Computed values

Q: What does DFT (r2SCAN) give for Y$_2$CS (R-3m)?
A: The D$_{calc}$ is 4.83 g/cm3, the signed distance to the hull of all other phases (positive above) is -44 meV/atom and the atomisation energy per atom is 6.24 eV/atom.

In experiments on TaSe2 (P63/mmc), the density is 8.66 g/cm³ (2H).
Task: estimate the optB86b-vdW result for 2H-TaSe$_2$.
Answer: D$_{calc}$ 8.60 g/cm3, signed distance to the hull of all other phases (positive above) -57 meV/atom and DOS at E$_F$ 0.86 per eV per atom

Task: estimate the r2SCAN+rVV10 result for NaCaB$_3$F$_{12}$ (P312).
Answer: D$_{calc}$ 1.89 g/cm3 and atomisation energy per atom 5.24 eV/atom

Task: estimate the r2SCAN+rVV10 result for CaRb$_2$Cl$_4$ (I4/mmm).
Answer: D$_{calc}$ 2.56 g/cm3, signed distance to the hull of all other phases (positive above) 25 meV/atom and atomisation energy per atom 3.82 eV/atom

Task: estimate the DFT (r2SCAN) result for BeKBO$_3$ (C2/m).
Answer: D$_{calc}$ 2.46 g/cm3, signed distance to the hull of all other phases (positive above) 35 meV/atom and atomisation energy per atom 5.83 eV/atom

Q: What does DFT (r2SCAN) give for Sr4Ga5Al3O16 (P1)?
A: The D$_{calc}$ is 4.33 g/cm3, the signed distance to the hull of all other phases (positive above) is 8 meV/atom and the atomisation energy per atom is 5.55 eV/atom.

Q: What does r2SCAN+rVV10 give for Hf$_2$SiAsTe$_2$ (P-4m2)?
A: The D$_{calc}$ is 8.63 g/cm3, the signed distance to the hull of all other phases (positive above) is 40 meV/atom, the atomisation energy per atom is 5.22 eV/atom and the DOS at E$_F$ is 0.21 per eV per atom.